formula  space group  case  method  ionization potential [eV]
ordered PbS₀.₅Se₀.₅  Pmn2₁, #31  (100) surface, t_film = 8.6 Å  DFT (r2SCAN)  4.70